Calculated properties

Hf3Co2Cu in P4/mmm, Cd substituting for Cu, 1 in 4 by r2SCAN+rVV10 (remark: doubtful: it includes the strain energy of another functional's geometry) => substitutional energy -1.68 eV
K2NiF4-type Ca2SiO4 in I4/mmm, S substituting for O (next to 2 Si), 1 in 20 by r²SCAN => substitutional energy 6.54 eV
La$_7$Ni$_{16}$ in Fmm2, Pt-on-Ni substitution (Pt$_\text{Ni}$) (6-fold site), on 1 of 32 sublattice sites by r2SCAN+rVV10 => substitutional energy -1.45 eV
RhIn2 in P4/mmm, Ru substituting for Rh, 1 in 8 by HSE06 (remark: doubtful: it includes the strain energy of another functional's geometry) => substitutional energy 0.86 eV
YSi2 in P6/mmm, V substituting for Si, 1 in 24 by SevenNet-l3i5 (machine-learned potential) => substitutional energy 0.06 eV
BeZn3Te4 in P3m1, B substituting for Be, 1 in 4 by HSE06 (remark: doubtful: it includes the strain energy of another functional's geometry) => substitutional energy 3.58 eV
CoNi2Cu3Al6 in Cmmm, Au substituting for Ni, 1 in 4 by r²SCAN (remark: doubtful) => substitutional energy 1.10 eV
ZrNi$_2$Al$_5$ in I4/mmm, W-on-Zr substitution (W$_\text{Zr}$), on 1 of 5 sublattice sites by PET-OMAD-S (machine-learned potential) => substitutional energy 2.00 eV
InSiTe3 in P-31m, Cd substituting for Si, 1 in 6 by r2SCAN+rVV10 (remark: doubtful) => substitutional energy 1.39 eV
ScHf$_2$Pt$_2$ in P4/mbm, Ti-on-Sc substitution (Ti$_\text{Sc}$), on 1 of 6 sublattice sites by SG4 => substitutional energy 0.47 eV
Ta$_2$Nb$_3$VN$_6$ in P$\bar{6}$m2, Pb-on-Nb substitution (Pb$_\text{Nb}$) (site 2 of 2), on 1 of 12 sublattice sites by HSE06 => substitutional energy 7.76 eV
BiSbAs$_2$ in Pm, Ge-on-As substitution (Ge$_\text{As}$) (next to 2 Bi and 4 Sb), on 1 of 16 sublattice sites by HSE06 (remark: doubtful: it includes the strain energy of another functional's geometry) => substitutional energy 0.42 eV
K$_2$CaSnO$_4$ in P2/m, Cl-on-O substitution (Cl$_\text{O}$) (next to 1 Ca and 2 Sn), on 1 of 16 sublattice sites by r2SCAN+D3(BJ) => substitutional energy 2.95 eV
Au$_7$Zn in Fm$\bar{3}$m, In-on-Zn substitution (In$_\text{Zn}$), on 1 of 4 sublattice sites by MS-B86bl (remark: doubtful: it includes the strain energy of another functional's geometry) => substitutional energy -0.08 eV
BeO in P42/mnm, H substituting for O, 1 in 32 by PBEsol => substitutional energy 8.86 eV
CaMg$_2$Au$_2$ in I4/mmm, In-on-Mg substitution (In$_\text{Mg}$), on 1 of 10 sublattice sites by HSE06 => substitutional energy 0.15 eV